We ran r2SCAN meta-GGA on the Σ43 (335)[1-10] symmetric tilt grain boundary in fcc Rh (remark: a lower structure may exist; may depend on the cell's size) and found that its radius of the largest empty sphere, measured to the nearest atom center is 2.10 Å.